| formula | space group | case | theory | remark | result |
|---|---|---|---|---|---|
| VCu2 | Cmcm | - | DFT (PBEsol) | - | near-Fermi-level density of states (DOS, window half-width ≈ 0.4 eV) 0.945 states/eV per atom |
| monoclinic HfNb3C2N2 | Cm, no. 8 | (010) surface plane, 6.1 Å thick film | optB88-vdW | - | E_vac − EF 4.15 eV |
| tetragonal W2Co | I4/mcm, no. 140 | - | SevenNet-l3i5 (machine-learned potential) | - | volume 14.2 Å^3/atom |
| rhombohedral SrLaPSe | R3m, no. 160 | neutral Sr self-interstitial (Sr_i), 28-atom supercell, referenced to the pure elements | DFT-LDA | doubtful: it includes the strain energy of another functional's geometry | ΔEf 2.08 eV |
| CoNiAs | Pnma | (010) surface, 3.5 Å film | DFT (PBEsol) | - | net spin moment 0.37 Bohr magnetons per atom |
| PtAuAg2 | P-6m2 | (11-20) surface, 4.2 Å film | MS-PBEl | - | E_vac − EF 4.65 eV |
| orthorhombic LiRuO3 | Pnma, no. 62 | (001) surface plane, 5.0 Å thick film | HSE06 hybrid DFT | - | E_vac − EF 5.62 eV |
| AgGa2Al3 | C2/m | (010) surface, 4.3 Å film | DFT-LDA | - | calculated Eg 0.00 eV |
| tetragonal Hf4RhAu | P4/mmm, no. 123 | neutral Rh vacancy (V_Rh), 24-atom supercell, referenced to the pure elements | rev-vdW-DF2 | doubtful: it includes the strain energy of another functional's geometry | ΔEf 2.53 eV |
| metallic silver | - | - | optB88-vdW | - | near-Fermi-level density of states (DOS, window half-width ≈ 0.4 eV) 0.265 states/eV per atom |
| L12 Pd3Sn | - | substitutional Ca impurity at the Pd site (Ca_Pd), 1 in every 24 substituted | r2SCAN meta-GGA | - | calculated energy gap between occupied and unoccupied states 0.000 eV |
| cubic perovskite strontium titanium trioxide | - | substitutional Si impurity at the O site (Si_O), 1 in every 24 substituted | r2SCAN meta-GGA | doubtful: the moment doesn't fit the electron count, so bands are partly filled on this k-mesh | total spin magnetic moment of the cell 2.351 Bohr magnetons; maximum local spin moment 0.626 Bohr magnetons |